First-principles data

At the r2SCAN level, Mg2CdHg2Te5 (C2) shows a total energy with respect to the C222-ordered phase of -0.224 meV atom⁻¹.

According to HSE06, the indium gallium aluminum arsenide In2Ga3AlAs6 (P1) (remark: doubtful: it includes the strain energy of another functional's geometry) has a total energy with respect to the C222-ordered phase of -0.913 meV atom⁻¹.

According to LDA, Zn3STe2 (I212121) (remark: doubtful: it includes the strain energy of another functional's geometry) has a total energy with respect to the C222-ordered phase of 9.554 meV atom⁻¹.

According to HSE06, the tantalum niobium silicide TaNb2Si6 (I212121) (I212121 order with 67% unlike pairs) (remark: doubtful: it includes the strain energy of another functional's geometry) has a total energy with respect to the C222-ordered phase of 0.075 meV atom⁻¹.